First-principles data

crystal; space group; case; functional; remark; result
α-quartz SiO2; -; complex formed by a S dopant on an O site and a vacancy on the Si sublattice, ground-state configuration in each charge state; hybrid DFT (HSE06); "depends on the cell's size; not checked against measurements"; "CTL (+2/0) referenced to the valence band edge, cell volume changed hydrostatically by -1.5% 3.895 eV; CTL (+2/0) referenced to the valence band edge, cell volume changed hydrostatically by +1.5% 3.934 eV; Fermi level above E_V at which the stable charge state changes between +2 and 0, with -2% biaxial strain in the (001) plane 3.947 eV; CTL (+2/0) from the valence band edge at -1% strain, [100] uniaxial loading, most favourable orientation 3.921 eV; CTL (+2/0) from the valence band edge at +1% strain, [100] uniaxial loading, most favourable orientation 3.865 eV"
diamond cubic Si; Fd-3m; Pt on Si's site next to interstitial H, in its lowest form at each charge; hybrid DFT (HSE06); the spin is unsure; "CTL (0/-1) referenced to the valence band edge, cell volume changed hydrostatically by -1.5% 0.686 eV; CTL (0/-1) referenced to the valence band edge, cell volume changed hydrostatically by +1.5% 0.697 eV; thermodynamic transition level 0/-1 above the valence band edge for -2% biaxial strain on (001), in the most stable defect orientation 0.499 eV; CTL (0/-1) from the valence band edge at -1% strain, [110] uniaxial loading, most favourable orientation 0.572 eV"
wurtzite GaN; No. 186; complex formed by a B dopant on a Ga site and a Cd dopant on a Ga site, ground-state configuration in each charge state; hybrid DFT (HSE06); not checked against measurements; "CTL (0/-1) referenced to the valence band edge, cell volume changed hydrostatically by -1.5% 0.633 eV; CTL (0/-1) referenced to the valence band edge, cell volume changed hydrostatically by +1.5% 0.652 eV; Fermi level above E_V at which the stable charge state changes between 0 and -1, with -2% biaxial strain in the (001) plane 0.595 eV; Fermi level above E_V at which the stable charge state changes between 0 and -1, with +2% biaxial strain in the (001) plane 0.571 eV; CTL (0/-1) from the valence band edge at -1% strain, [100] uniaxial loading, most favourable orientation 0.612 eV; CTL (0/-1) from the valence band edge at +1% strain, [100] uniaxial loading, most favourable orientation 0.612 eV"
zircon-type HfSiO4; -; complex formed by an Al dopant on a Si site and a B dopant on a Si site, ground-state configuration in each charge state; hybrid DFT (HSE06); "the pair may not be bound; the supercell may bias an open shell's anisotropy; not checked against measurements"; "CTL (-1/-2) referenced to the valence band edge, cell volume changed hydrostatically by -1.5% 1.463 eV; CTL (-1/-2) referenced to the valence band edge, cell volume changed hydrostatically by +1.5% 1.462 eV; Fermi level above E_V at which the stable charge state changes between -1 and -2, with -2% biaxial strain in the (001) plane 1.406 eV; Fermi level above E_V at which the stable charge state changes between -1 and -2, with +2% biaxial strain in the (001) plane 1.498 eV; CTL (-1/-2) from the valence band edge at -1% strain, [100] uniaxial loading, most favourable orientation 1.481 eV; CTL (-1/-2) from the valence band edge at +1% strain, [100] uniaxial loading, most favourable orientation 1.504 eV"
ferroelectric orthorhombic HfO2; -; complex formed by a Mg dopant on a Hf site and a Zr dopant on a Hf site, ground-state configuration in each charge state; hybrid DFT (HSE06); "its two charges lie on unlike sites or axes; not checked against measurements"; "CTL (0/-2) referenced to the valence band edge, cell volume changed hydrostatically by -1.5% 1.388 eV; CTL (0/-2) referenced to the valence band edge, cell volume changed hydrostatically by +1.5% 1.391 eV; Fermi level above E_V at which the stable charge state changes between 0 and -2, with -2% biaxial strain in the (001) plane 1.413 eV; Fermi level above E_V at which the stable charge state changes between 0 and -2, with +2% biaxial strain in the (001) plane 1.350 eV; CTL (0/-2) referenced to the valence band edge at -1% strain, uniaxial loading along [100] 1.400 eV; CTL (0/-2) referenced to the valence band edge at +1% strain, uniaxial loading along [100] 1.376 eV"
zinc-blende GaP; -; Ni dopant on a Ga site, ground-state configuration in each charge state; hybrid DFT (HSE06); not checked against measurements; "CTL (-1/-2) referenced to the valence band edge, cell volume changed hydrostatically by -1.5% 1.630 eV; CTL (-1/-2) referenced to the valence band edge, cell volume changed hydrostatically by +1.5% 1.651 eV; thermodynamic transition level -1/-2 above the valence band edge for -2% biaxial strain on (001), in the most stable defect orientation 1.560 eV; thermodynamic transition level -1/-2 above the valence band edge for +2% biaxial strain on (001), in the most stable defect orientation 1.522 eV; CTL (-1/-2) from the valence band edge at -1% strain, [110] uniaxial loading, most favourable orientation 1.578 eV; CTL (-1/-2) from the valence band edge at +1% strain, [110] uniaxial loading, most favourable orientation 1.634 eV"
zinc-blende GaAs; -; complex formed by a vacancy on the Ga sublattice and the H interstitial, ground-state configuration in each charge state; hybrid DFT (HSE06); the spin is unsure; "CTL (0/-1) referenced to the valence band edge, cell volume changed hydrostatically by -1.5% 0.229 eV; CTL (0/-1) referenced to the valence band edge, cell volume changed hydrostatically by +1.5% 0.245 eV; thermodynamic transition level 0/-1 above the valence band edge for -2% biaxial strain on (001), in the most stable defect orientation 0.105 eV; thermodynamic transition level 0/-1 above the valence band edge for +2% biaxial strain on (001), in the most stable defect orientation 0.107 eV; CTL (0/-1) from the valence band edge at -1% strain, [110] uniaxial loading, most favourable orientation 0.169 eV; CTL (0/-1) from the valence band edge at +1% strain, [110] uniaxial loading, most favourable orientation 0.202 eV"
w-AlN; -; complex formed by a S dopant on a N site and a Zn dopant on an Al site, ground-state configuration in each charge state; hybrid DFT (HSE06); not checked against measurements; "CTL (+1/0) referenced to the valence band edge, cell volume changed hydrostatically by -1.5% 0.333 eV; CTL (+1/0) referenced to the valence band edge, cell volume changed hydrostatically by +1.5% 0.348 eV; Fermi level above E_V at which the stable charge state changes between +1 and 0, with -2% biaxial strain in the (001) plane 0.358 eV; Fermi level above E_V at which the stable charge state changes between +1 and 0, with +2% biaxial strain in the (001) plane 0.294 eV; CTL (+1/0) from the valence band edge at -1% strain, [100] uniaxial loading, most favourable orientation 0.351 eV; CTL (+1/0) from the valence band edge at +1% strain, [100] uniaxial loading, most favourable orientation 0.334 eV"